Computed values

* MgNi2H3 (Cmce), (1 1 0) surface plane, 6.0 Å slab: EV93 mean density of states in a window of roughly ±0.2 eV centred on E_F 0.302 states/eV per atom
* MnFeGe (P-62m), neutral Ge vacancy (VGe) (next to 6 Fe and 3 Mn), vs. pure elements, 27 atoms/cell: AM05 (remark: doubtful: it includes the strain energy of another functional's geometry) defect formation enthalpy ΔH_f 2.01 eV
* Be17Zr2 (R-3m), neutral Be vacancy (VBe) (12-fold site), 38-atom supercell, Be-rich conditions: DFT-LDA (remark: doubtful: it includes the strain energy of another functional's geometry) defect formation enthalpy ΔH_f 2.12 eV
* BaGeP2 (I-42d), neutral Ge vacancy (VGe), 32 atoms/cell: HSE06 hybrid DFT theoretical widest band gap in the vicinity of the Fermi level 0.481 eV, theoretical electronic gap between occupied and empty levels 0.118 eV
* Nb2Pd9Sb (P4/mmm), neutral antisite Sb on the Pd sublattice (SbPd) (site 1 of 4), 24 atoms/cell: r2SCAN+SOC mean density of states in a window of roughly ±0.4 eV centred on E_F 0.622 states/eV per atom
* Cs2PbCl6 (cesium hexachloroplumbate(IV)) (P-3): GW (G0W0 from r2SCAN) theoretical widest band gap in the vicinity of the Fermi level 3.865 eV, theoretical electronic gap between occupied and empty levels 3.230 eV
* RuPt2Ni2Al5 (P4mm), Sn substituting for Al (site 2 of 5), 20% Sn: r2SCAN meta-GGA unit-cell parameter a 3.044 Å, cell parameter along the c axis 15.06 Å, average distance from the impurity site to the 14 nearest atoms 2.990 Å, ΔV_atom/V_atom 6.343 %
* SrCuSn2, (001) film, about 9 Å thick, with lead in place of the outermost tin: DFT (PBEsol) electron work function 3.85 eV